[rigid-ion Morse (force field)] Zn2SnGeO6 (space group #146), (0001) in-plane biaxial strain of +1.2%: mean atomic volume = 10.6 Å³/atom